Simulation summary

compound & symmetry & system & method & remark & result \\
\hline
CdGeO$_7$SiSn & P1, triclinic & - & PBE+D3(BJ) & doubtful & m$_h$* (harmonic average over directions) 2.827 m_e \\
3R-S$_2$W & - & freestanding sheet, 1 ML & DFT-PBEsol & - & m$_h$* (harmonic average over directions) 0.413 m_e \\
AlNbO$_4$ & Pbcn, orthorhombic & - & DFT (r2SCAN) & - & m$_h$* (harmonic average over directions) 1.482 m_e \\
LuGaO3 & R3c & - & DFT (r2SCAN) & - & m$_h$* (harmonic average over directions) 4.302 m_e; isotropic shear modulus μ (Hill approximation) 75.41 GPa; VRH Young's modulus 195.8 GPa; elastic tensor component C$_{11}$ 329.9 GPa; elastic tensor component C$_{12}$ 170.3 GPa; elastic tensor component C$_{13}$ 91.86 GPa \\
ZrGeO4 & P21/c & - & vdW-DF-cx & - & m$_h$* (harmonic average over directions) 1.108 m_e \\
ordered Mg$_{0.2}$Zn$_{0.6}$Cd$_{0.2}$O & Cm, monoclinic & - & PBE+D3 & - & m$_h$* (harmonic average over directions) 0.447 m_e \\
ordered W$_{0.5}$Mo$_{0.5}$Se$_2$ & Pmma, orthorhombic & - & rev-vdW-DF2 & - & m$_h$* (harmonic average over directions) 0.977 m_e \\
MgGeCSe & Pmm2 & - & BLYP & doubtful & m$_h$* (harmonic average over directions) 0.601 m_e \\
Ba4F4ICl3 & I4mm & - & DFT-PBE & doubtful & m$_h$* (harmonic average over directions) 1.642 m_e \\
ordered Al$_{0.5}$In$_{0.5}$GaO$_3$ & R3, rhombohedral & - & DFT (LDA) & doubtful & m$_h$* (harmonic average over directions) 1.484 m_e \\
GaHgInSe$_4$ & C2, monoclinic & - & DFT-PBEsol & - & m$_h$* (harmonic average over directions) 0.183 m_e; mixing energy relative to HgIn$_2$Se$_4$ and HgGa$_2$Se$_4$ in the I$\bar{4}$ structure -3.534 meV per atom \\
ordered GeSe$_{0.25}$S$_{0.75}$ & R3m, rhombohedral & - & DFT (LDA) & doubtful: the gap is so narrow that the bands may be inverted & m$_h$* (harmonic average over directions) 0.217 m_e \\